ZnAlPS (11-20) surface (R3m), slab thickness = 17.2 Å by r²SCAN -> electron affinity (EA) 3.8 eV
aluminum antimonide (100) surface (P42/mnm), slab thickness = 15.0 Å by PBEsol+D3(BJ) -> electron affinity (EA) 4.6 eV [experiment: AlSb (zincblende, F-43m): electron affinity = 3.65 eV]
ordered Sn0.4Ge0.6 (I41), neutral antisite Sn on the Ge sublattice (next to 3 Ge and 1 Sn), 30 atoms/cell by TPSS -> N(E) within ~0.4 eV of EF 0.058 states/eV per atom
AuAlS2 (110) surface (P2/c), slab thickness = 9.4 Å by HSE -> electron affinity (EA) 4.6 eV
MgZnFe2Pd12 (I4/mmm) by TM -> magnetic moment 0.5 μ_B/atom
Hf2Ni9As (P4/mmm), P replacing As, 1 of 4 replaced by SOGGA (remark: doubtful: it includes the strain energy of another functional's geometry) -> ΔE_sub -0.4 eV
Ba2Sr2Bi2S (I4/mmm) by r²SCAN+SOC -> orientationally averaged effective hole mass (harmonic average) 0.233 m_e
Ca8BiSb5 (I-4), neutral antisite Bi on the Ca sublattice (site 2 of 2), 28 atoms/cell by r²SCAN -> N(E) within ~0.4 eV of EF 0.535 states/eV per atom
cesium nickel bromide (P63/mmc), neutral Ni vacancy, 30 atoms/cell by DD-r²SCANH -> calculated max. energy gap near EF 3.500 eV, total spin moment ms of the cell 8 μB, largest on-site spin moment 1.660 μB
RbKBrI (P4/mmm), (110) surface, 6.9 Å film by GGA-PBEsol -> specific surface energy 0.1 J m-2
stibnite Sb2S3 (Pnma), Cd substituting for Sb (3-fold site), 1 in 16 by r²SCAN+D3(BJ) -> lattice constant a 11.55 Å, b-axis lattice constant 3.842 Å, length of lattice vector c 10.92 Å, ⟨d⟩ from the doped site to its 3 NNs 2.644 Å, atomic volume change ΔΩ/Ω0 -1.526 %
Zr2Sn, thin film exposing the (100) face, about 8 Å thick, with aluminum in place of the outermost tin by GGA-PBEsol -> ⟨dNN⟩ 2.859 Å, distance between the outermost atomic planes 6.204 Å, nearest-neighbour separation between a substitutional atom and the host film 2.831 Å
SrMgAg2In2 (P-3m1), (10-10) surface, 12.3 Å film by r²SCAN -> N(E) within ~0.2 eV of EF 0.510 states/eV per atom
Hf6CN2 (11-20) surface (P-31m), slab thickness = 8.3 Å by HSE -> calculated bandgap 0.0 eV
CaMgSn (Pnma), Cd replacing Mg, 12.5% Cd substitution by HSE -> N(E) within ~0.4 eV of EF 0.097 states/eV per atom
HoNi2Ge2 (I4/mmm) by HSEsol (remark: not the ground state) -> magnetic moment 1.0 μ_B/atom
LiSrP (11-20) surface (P-6m2), slab thickness = 6.4 Å by TASK -> electron affinity (EA) 1.2 eV
Ni2CuZn5 (I4/mmm) by GGA-PBEsol -> N(E) within ~0.4 eV of EF 0.397 states/eV per atom
stannite-type Cu2HgSnTe4, Ge replacing Sn, 1 of 4 replaced by r²SCAN -> lattice constant a 6.245 Å, length of lattice vector c 12.26 Å, ⟨d⟩ from the doped site to its 4 NNs 2.662 Å, atomic volume change ΔΩ/Ω0 -1.310 %
LiLuS2 (I41/amd), (101) surface, 9.5 Å film by WC -> calculated bandgap 2.5 eV
Ag2FeGeSe4 (Pm), Al replacing Ge, 1 of 4 replaced by SevenNet-l3i5 (machine-learned potential) -> ΔE_sub -1.4 eV
Y2SnC (11-20) surface (R-3m), slab thickness = 5.4 Å by GGA-PBEsol -> vacuum work function 2.8 eV
ordered MoSe1.25Te0.75 (P1), P replacing Te (site 1 of 3), 1 of 6 replaced by rVV10 (remark: doubtful: it relaxed to a cell whose proportions differ from the given one's by over 8%) -> ΔE_sub 0.4 eV
ordered Zr0.25Ti0.75Ni2 (Immm) by PET-OMat-S (machine-learned potential) -> θD^el 339.2 K
ordered AlP0.75As0.25 (P3m1) by HSE -> lattice constant a 3.897 Å, length of lattice vector c 12.80 Å, density ρ 2.720 g/cc, ⟨dNN⟩ 2.383 Å, shortest interatomic contact 2.375 Å
LiRaAgAs2 (I-4m2), Sb replacing As, 1 of 10 replaced by HSE -> N(E) within ~0.4 eV of EF 0.092 states/eV per atom
WNiAl2 (Fm-3m), Mn replacing Ni, 12.5% Mn substitution by PBEsol+DMFT -> largest long-lived d-shell local moment in the paramagnetic state 3.001 μB, largest instantaneous d-shell moment m_inst 3.247 μB
BaMgAu (P-6m2), neutral antisite Au on the Mg sublattice, 24 atoms/cell by DFT-LDA -> N(E) within ~0.4 eV of EF 0.662 states/eV per atom
Y3Au2Al3 (P-62m), Pt replacing Au, 25% Pt substitution by GGA-PBEsol -> N(E) within ~0.4 eV of EF 0.649 states/eV per atom
Ba3Hf2InO9 (P-3m1), Sr replacing Ba (site 1 of 2), 1 of 6 replaced by DFT-LDA (remark: doubtful: it includes the strain energy of another functional's geometry) -> ΔE_sub 0.2 eV
TiV2Ir (F-43m), Cr replacing vanadium (next to 4 Ti and 4 V), 1 of 16 replaced by HISS -> N(E) within ~0.4 eV of EF 0.637 states/eV per atom
TiRhP (P31m), neutral antisite Rh on the Ti sublattice, 27 atoms/cell by GGA-PBEsol -> N(E) within ~0.4 eV of EF 0.655 states/eV per atom